| Compound | Symmetry | System | Theory | Result |
|---|---|---|---|---|
| Mg5VO6 | C2/m | N substituting for O (site 2 of 2), 1 in 18 | PBEsol | net spin magnetization integrated over the cell 8 μ_B; highest spin magnetic moment among all atomic sites 2.187 μ_B |
| Sc3GaN4 | C2/m | (010) surface, 6.2 Å film | r2SCAN | ionisation energy 3.98 eV |